First-principles data

Cu2CdSiSe3S (space group Cm) was studied in DFT-r2SCAN, where its E_form equals -0.51 eV/atom. Within DFT-r2SCAN, B2 Ba1 Co2 (space group I4/mmm, tetragonal) is found to have an E_form of -0.22 eV/atom. Within DFT-r2SCAN, Ac1 Mg2 Pt1 (space group Cmcm, orthorhombic) is found to have an E_form of -0.73 eV/atom. Within r2SCAN+U, Ni2 O6 Pa1 Y1 (space group P2₁/c, monoclinic) is found to have an E_form of -2.70 eV/atom. C10H6I2 (space group Cc) was studied in r2SCAN+rVV10, where its E_form equals 0.16 eV/atom. Within DFT-r2SCAN, Au1 C1 Mn1 Y2 (space group P4/mmm, tetragonal) is found to have an E_form of -0.62 eV/atom. Mg14CoGa (space group Amm2) was studied in DFT-r2SCAN, where its E_form equals 0.04 eV/atom. Within DFT-r2SCAN, Au5 Ba2 Pd5 (space group Pmmm, orthorhombic) is found to have an E_form of -0.55 eV/atom. Al1 Ge1 Sc1 (space group Pnma, orthorhombic) was studied in DFT-r2SCAN, where its E_form equals -0.59 eV/atom. Ga1 Mn2 Mo1 N1 (space group P4/mmm, tetragonal) was studied in DFT-r2SCAN, where its E_form equals -0.38 eV/atom. Within DFT-r2SCAN, Co1 Ga2 La6 (space group P-62m, hexagonal) is found to have an E_form of -0.29 eV/atom. Sn1 Te1 Y2 (space group I4₁/amd, tetragonal) was studied in r2SCAN+rVV10, where its E_form equals -1.30 eV/atom. SrMgRu2O8 (space group P-3m1) was studied in DFT-r2SCAN, where its E_form equals -1.62 eV/atom. Br6 Cd1 In2 Pb1 (space group P4mm, tetragonal) was studied in r2SCAN+rVV10, where its E_form equals -0.83 eV/atom. Co4 Nb1 Sc3 (space group I4/mmm, tetragonal) was studied in DFT-r2SCAN, where its E_form equals -0.28 eV/atom. O4 Sr5 (space group I4/m, tetragonal) was studied in DFT-r2SCAN, where its E_form equals -2.55 eV/atom.